First-principles data

| crystal | method | remark | standard deviation of the (+2/0) charge transition level across sites at the top of the valence band [eV] | standard deviation σ of the height of the (+2/0) defect transition level above the valence band edge, over sites at the VB top [eV] |
|---|---|---|---|---|
| peroxo species hosting self-trapped holes (charge state +2) in amorphous InGaZnO4 from a 3 K/ps quench | r2SCAN meta-GGA | a learned potential made the glass; not checked against measurements, and a related check on crystals missed | 0.16 | 0.11 |